[harmonic transition-state theory on optB88-vdW//rev-vdW-DF2] the reaction CoH* + H* → Co* + H2* on Co(0001) (remark: the same calculation in rev-vdW-DF2 missed its lab check on barriers; probably too high; only an estimate, as no saddle converged): lg(k_f/s⁻¹) at 200 °C, site-normalised, unit coverages = 4.9, lg(k_f/s⁻¹) at 300 °C, site-normalised, unit coverages = 6.6, lg(k_f/s⁻¹) at 400 °C, site-normalised, unit coverages = 7.8, log₁₀(k_−1/s⁻¹), reverse step, per site with θ = 1 for each reacting adsorbate, T = 300 °C = 10.3
[LAK + a Boltzmann-Landauer line model] polycrystalline fcc Cu interconnect with a 0.5 nm non-conducting liner, depth-to-width ratio 2, at 295 K, specularity p = 0, grain length equal to conductor width (remark: not checked against measurements; some of the line model's inputs missed their lab checks; the grain boundaries' resistance may not be converged; the grain boundaries' resistance may depend on the cell): normalized line resistance R/L for a 8 nm trench width = 1050 Ω/μm, normalized line resistance R/L for a 10 nm trench width = 533 Ω/μm, normalized line resistance R/L for a 15 nm trench width = 162 Ω/μm, normalized line resistance R/L for a 20 nm trench width = 72.2 Ω/μm, normalized line resistance R/L for a 50 nm trench width = 6.53 Ω/μm
[RPBE//rev-vdW-DF2] adsorbed AlFI3 on Al-terminated Al3Ta(110) (remark: the same calculation in rev-vdW-DF2 missed its lab check; an adsorbate has partly split; some starts fell apart, so it may be short-lived): ΔE_form (ref. Al(s), HF(g), HI(g), H2(g)) = -5.18 eV
[harmonic transition-state theory on optB88-vdW//rev-vdW-DF2] reaction SiHN(C(CH3)(NCH(CH3)2))(CH(CH3)2)* → iPr-amd* + SiH* on Ni/Si-terminated NiSi(010) (axes b < a < c), iPr-amd: N,N'-diisopropylacetamidinate (remark: the same calculation in rev-vdW-DF2 missed its lab check on barriers): decadic logarithm of the forward rate coefficient in s⁻¹ at 200 °C = 10.6, decadic logarithm of the forward rate coefficient in s⁻¹ at 300 °C = 11.0, decadic logarithm of the forward rate coefficient in s⁻¹ at 400 °C = 11.3, log₁₀(k_−1/s⁻¹), reverse step, per site with θ = 1 for each reacting adsorbate, T = 300 °C = 4.8